The (100) surface of InGaS2 in Pmn21 (9.4 Å film) was studied in PBEsol, where its γ_surf equals 0.62 J m-2.
Within PBE+D3(BJ), selenium-site iodine (I_Se) (site 2 of 3) in Nb2W2S5Se3 in No. 156 (1 in 9) is found to have a ΔE_sub of 0.07 eV.
an AlB2-type MgB2(11-20) slab in No. 191 (10.6 Å film) was studied in PW91 (remark: doubtful: it includes the strain energy of another functional's geometry), where its γ_surf equals 2.46 J m-2.
An ultrathin sheet of 1T-SnSe2 in No. 164 (4 layers) was studied in rev-vdW-DF2, where its hole effective mass (harmonic mean over directions) equals 1.189 m_0.
An ultrathin sheet of TaWTe4 in No. 8 (1 layer) was studied in PBE+D3(BJ), where its cleavage energy equals 0.67 J m-2.
Within PBE, a (0001)-oriented film of AgMg3 (about 12 Å thick, with Li for the outermost Ag) (remark: doubtful) is found to have a density of states N(E) averaged over approximately EF ± 0.2 eV of 0.452 states/eV per atom.
An ultrathin sheet of HfTiS2Se2 in No. 6 (1 layer) was studied in WC (remark: doubtful), where its density of states N(E) averaged over approximately EF ± 0.2 eV equals 0.100 states/eV per atom.
Within PET-OMat-S (machine-learned potential), a WSiC2(11-20) slab in No. 156 (6.2 Å film) is found to have a γ_surf of 1.83 J m-2.